DFT results

Calculations on Sn2P2Se6 [No. 14] with r²SCAN+rVV10 shifted to the HSE06 gap yield a refractive index at long wavelengths of 3.15, an electronic permittivity of 9.92, a refractive index at 589 nm of 3.81, a birefringence at long wavelengths of 0.082, a birefringence at 589 nm of 0.257 and an onset of direct absorption at 1 per μm of 2.00 eV. With r²SCAN+rVV10 shifted to the HSE06 gap, we obtain for Sr2Ca2Sb2O [No. 139] a refractive index at long wavelengths of 2.72, an electronic permittivity of 7.42, a refractive index at 589 nm of 3.13, a birefringence at long wavelengths of 0.093, a birefringence at 589 nm of 0.091 and an onset of direct absorption at 1 per μm of 1.54 eV. With r²SCAN+rVV10 shifted to the HSE06 gap, we obtain for C15H18O7 [P21] a refractive index at long wavelengths of 1.63, an electronic permittivity of 2.64, a refractive index at 589 nm of 1.65, a birefringence at long wavelengths of 0.089, a birefringence at 589 nm of 0.101 and a Abbe number of 41. Calculations on CsTmP4O12·6H2O [No. 15] with r²SCAN shifted to the HSE06 gap yield a refractive index at long wavelengths of 1.54, an electronic permittivity of 2.36, a refractive index at 589 nm of 1.55, a birefringence at long wavelengths of 0.011, a birefringence at 589 nm of 0.011 and a Abbe number of 83. With r²SCAN+U shifted to the HSE06 gap, we obtain for MoP2O7 [No. 15] a refractive index at long wavelengths of 1.85, an electronic permittivity of 3.42, a refractive index at 589 nm of 1.92, a birefringence at long wavelengths of 0.110, a birefringence at 589 nm of 0.052 and an onset of direct absorption at 1 per μm of 1.92 eV. With r²SCAN+rVV10 shifted to the HSE06 gap, we obtain for HgSeCl [No. 2] a refractive index at long wavelengths of 2.52, an electronic permittivity of 6.34, a refractive index at 589 nm of 2.70, a birefringence at long wavelengths of 0.504, a birefringence at 589 nm of 0.584 and an onset of direct absorption at 1 per μm of 1.60 eV. Calculations on Rb2Eu2BiSb [P4mm] with r²SCAN+rVV10 shifted to the HSE06 gap yield a refractive index at long wavelengths of 2.49, an electronic permittivity of 6.21, a refractive index at 589 nm of 2.27, a birefringence at long wavelengths of 0.151, a birefringence at 589 nm of 0.256 and an onset of direct absorption at 1 per μm of 1.58 eV. Calculations on C6H4N2O2S [No. 14] with r²SCAN+rVV10 shifted to the HSE06 gap yield a refractive index at long wavelengths of 1.87, an electronic permittivity of 3.50, a refractive index at 589 nm of 1.96, a birefringence at long wavelengths of 0.618, a birefringence at 589 nm of 0.764 and a Abbe number of 12. With r²SCAN shifted to the HSE06 gap + spin-orbit coupling, we obtain for PbGa2Br8 [No. 12] a refractive index at long wavelengths of 1.94, an electronic permittivity of 3.75, a refractive index at 589 nm of 2.00, a birefringence at long wavelengths of 0.107, a birefringence at 589 nm of 0.125 and a Abbe number of 18. With r²SCAN+U shifted to the HSE06 gap, we obtain for Na4Sc3VO8 [No. 166] a refractive index at long wavelengths of 1.85, an electronic permittivity of 3.44, a refractive index at 589 nm of 1.89, a birefringence at long wavelengths of 0.117, a birefringence at 589 nm of 0.127 and a Abbe number of 37. With r²SCAN+U shifted to the HSE06 gap, we obtain for Li4CoSnO6 [No. 5] a refractive index at long wavelengths of 2.14, an electronic permittivity of 4.57, a refractive index at 589 nm of 2.26, a birefringence at long wavelengths of 0.109, a birefringence at 589 nm of 0.135 and a Abbe number of 11. Calculations on Ba5Sb2O9(O2) [No. 15] with r²SCAN shifted to the HSE06 gap yield a refractive index at long wavelengths of 1.89, an electronic permittivity of 3.56, a refractive index at 589 nm of 1.92, a birefringence at long wavelengths of 0.038, a birefringence at 589 nm of 0.040 and a Abbe number of 44. With r²SCAN shifted to the HSE06 gap, we obtain for RaRuTeO6 [No. 149] a refractive index at long wavelengths of 2.06, an electronic permittivity of 4.24, a refractive index at 589 nm of 2.34, a birefringence at long wavelengths of 0.207, a birefringence at 589 nm of 0.541 and an onset of direct absorption at 1 per μm of 2.26 eV. Calculations on Al5Sb3Se3 [No. 25] with r²SCAN+rVV10 shifted to the HSE06 gap yield a refractive index at long wavelengths of 2.74, an electronic permittivity of 7.53, a refractive index at 589 nm of 3.05, a birefringence at long wavelengths of 0.023, a birefringence at 589 nm of 0.064 and an onset of direct absorption at 1 per μm of 2.26 eV. Calculations on C4H14Br2N2NiO6 [No. 14] with r²SCAN+U+rVV10 shifted to the HSE06 gap yield a refractive index at long wavelengths of 1.67, an electronic permittivity of 2.80, a refractive index at 589 nm of 1.69, a birefringence at long wavelengths of 0.035, a birefringence at 589 nm of 0.036 and a Abbe number of 47. With r²SCAN shifted to the HSE06 gap, we obtain for AgB3O5 [No. 33] a refractive index at long wavelengths of 1.70, an electronic permittivity of 2.88, a refractive index at 589 nm of 1.72, a birefringence at long wavelengths of 0.048, a birefringence at 589 nm of 0.050 and a Abbe number of 60. With r²SCAN shifted to the HSE06 gap, we obtain for Na4SiO4 [No. 2] a refractive index at long wavelengths of 1.53, an electronic permittivity of 2.34, a refractive index at 589 nm of 1.55, a birefringence at long wavelengths of 0.006, a birefringence at 589 nm of 0.007 and a Abbe number of 50. In experiments on Na4SiO4 (P-1), the refractive index is 1.53 (single listed value). Calculations on CoFeF6 [No. 2] with r²SCAN+U shifted to the HSE06 gap yield a refractive index at long wavelengths of 1.64, an electronic permittivity of 2.68, a refractive index at 589 nm of 1.67, a birefringence at long wavelengths of 0.035, a birefringence at 589 nm of 0.042 and a Abbe number of 23. Calculations on Bi3TiTaO9 [P21] with r²SCAN shifted to the HSE06 gap yield a refractive index at long wavelengths of 2.33, an electronic permittivity of 5.41, a refractive index at 589 nm of 2.40, a birefringence at long wavelengths of 0.044, a birefringence at 589 nm of 0.052 and a Abbe number of 25. With r²SCAN shifted to the HSE06 gap, we obtain for Sr6Nb2O11 [No. 1] a refractive index at long wavelengths of 1.93, an electronic permittivity of 3.72, a refractive index at 589 nm of 1.97, a birefringence at long wavelengths of 0.019, a birefringence at 589 nm of 0.019 and a Abbe number of 34. With r²SCAN shifted to the HSE06 gap, we obtain for BaTaF7 [No. 14] a refractive index at long wavelengths of 1.50, an electronic permittivity of 2.25, a refractive index at 589 nm of 1.51, a birefringence at long wavelengths of 0.020, a birefringence at 589 nm of 0.021 and a Abbe number of 72. With r²SCAN shifted to the HSE06 gap + spin-orbit coupling, we obtain for RbTl2Br3 [No. 71] a refractive index at long wavelengths of 2.02, an electronic permittivity of 4.07, a refractive index at 589 nm of 2.12, a birefringence at long wavelengths of 0.032, a birefringence at 589 nm of 0.053 and a Abbe number of 13. Calculations on K3YU2Te6 [No. 12] with r²SCAN+rVV10 shifted to the HSE06 gap yield a refractive index at long wavelengths of 2.55, an electronic permittivity of 6.52, a refractive index at 589 nm of 2.24, a birefringence at long wavelengths of 0.320, a birefringence at 589 nm of 0.134 and an onset of direct absorption at 1 per μm of 1.28 eV. Calculations on Cu4OF6 [No. 1] with r²SCAN shifted to the HSE06 gap yield a refractive index at long wavelengths of 1.72, an electronic permittivity of 2.97, a refractive index at 589 nm of 1.76, a birefringence at long wavelengths of 0.117, a birefringence at 589 nm of 0.133 and a Abbe number of 25.